Simulation summary

MnFeC2O6 [R-3]; optB88-vdW+U; largest spin moment on one atom 4.618 μB
WCo2 [Fd-3m]; WC (remark: doubtful: the smearing may have much effect on the result); largest spin moment on one atom 0.000 μB
VMnP2S6 [C2]; PBE; largest spin moment on one atom 4.169 μB
TiCl2 [Fm-3m]; LDA; largest spin moment on one atom 1.884 μB
GdScO3 [P3m1]; PBE0; largest spin moment on one atom 6.840 μB
MnI2 [C2/m], +1.6% uniaxial strain along [010], other dimensions held; LDA; largest spin moment on one atom 4.358 μB; hole mass (harmonic mean over directions) 0.649 m_e; energy relative to the unstrained cell 1.424 meV/atom; uniaxial stress, positive in tension 0.905 GPa [experimental value: unstrained MnI2 (CdI2 type, P-3m1): ordered moment 4.6 μB (for Mn, helimagnetic phase)]
MgCr2S4 [Fd-3m], lattice fixed to that of CdCr2S4; r²SCAN; largest spin moment on one atom 3.090 μB
alpha-BiFeO3; r²SCAN; largest spin moment on one atom 3.944 μB [experimental value: ordered moment 3.75 μB (R3c, for Fe)]
VMoSTe3 [P3m1]; rVV10; largest spin moment on one atom 0.901 μB
CoTlCrO4 [Imma]; r²SCAN; largest spin moment on one atom 2.860 μB
La2TiCoS6 [Fm-3m]; HSE06; largest spin moment on one atom 1.060 μB
MnSe [P6_3/mmc], lattice fixed to that of MnTe; PBE; largest spin moment on one atom 4.281 μB
Cr2I2ClBr3, 2D slab, both in-plane lattice constants changed by -0.5%; r²SCAN; largest spin moment on one atom 3.087 μB; energy relative to the unstrained cell 0.392 meV/atom; mean in-plane stress, positive in tension -0.221 N/m
La2NiSnO6 [P21/c]; PBE+U; largest spin moment on one atom 1.732 μB
VSnS4 [P-3m1]; PBE; largest spin moment on one atom 1.405 μB
LaCo2F8 [I-42m]; r²SCAN; largest spin moment on one atom 3.050 μB